Computed values

According to PBEsol, CeFeSi (#129) has a log10 of the Kondo temperature in K of 3.5, a share of the time for which Ce's 4f shell is empty, in the Kondo model of 35 % and a mean strength of the 4f shell's mixing over the 3 eV below the Fermi level of 137 meV. At the PBEsol level, CeCo5P3 (Cmcm) shows a log10 of the Kondo temperature in K of 3.3, a share of the time for which Ce's 4f shell is empty, in the Kondo model of 26 % and a mean strength of the 4f shell's mixing over the 3 eV below the Fermi level of 144 meV. According to PBEsol, CeNi<sub>4</sub>Hg (#216) has a log10 of the Kondo temperature in K of 4.0, a share of the time for which Ce's 4f shell is empty, in the Kondo model of 45 % and a mean strength of the 4f shell's mixing over the 3 eV below the Fermi level of 276 meV. At the PBEsol level, CeScSb (#139) shows a log10 of the Kondo temperature in K of -0.6, a share of the time for which Ce's 4f shell is empty, in the Kondo model of 1 % and a mean strength of the 4f shell's mixing over the 3 eV below the Fermi level of 58 meV. At the PBEsol level, Ce<sub>2</sub>Re<sub>3</sub>Si<sub>5</sub> (#128) shows a log10 of the Kondo temperature in K of 3.6, a share of the time for which Ce's 4f shell is empty, in the Kondo model of 36 % and a mean strength of the 4f shell's mixing over the 3 eV below the Fermi level of 155 meV. At the PBEsol level, CeNi4In (F-43m) shows a log10 of the Kondo temperature in K of 3.9, a share of the time for which Ce's 4f shell is empty, in the Kondo model of 44 % and a mean strength of the 4f shell's mixing over the 3 eV below the Fermi level of 275 meV. According to PBEsol, Ce<sub>2</sub>AlSi<sub>3</sub> (#44) has a log10 of the Kondo temperature in K of 1.9, a share of the time for which Ce's 4f shell is empty, in the Kondo model of 3 % and a mean strength of the 4f shell's mixing over the 3 eV below the Fermi level of 77 meV. According to PBEsol, CeNb<sub>5</sub>Ru<sub>4</sub> (#83) has a log10 of the Kondo temperature in K of 4.1, a share of the time for which Ce's 4f shell is empty, in the Kondo model of 47 % and a mean strength of the 4f shell's mixing over the 3 eV below the Fermi level of 331 meV. At the PBEsol level, CeMg<sub>8</sub>Zn (#12) shows a log10 of the Kondo temperature in K of 3.3, a share of the time for which Ce's 4f shell is empty, in the Kondo model of 27 % and a mean strength of the 4f shell's mixing over the 3 eV below the Fermi level of 114 meV. According to PBEsol, CeNi<sub>2</sub>Ge<sub>2</sub> (#139) has a log10 of the Kondo temperature in K of 2.9, a share of the time for which Ce's 4f shell is empty, in the Kondo model of 21 % and a mean strength of the 4f shell's mixing over the 3 eV below the Fermi level of 123 meV.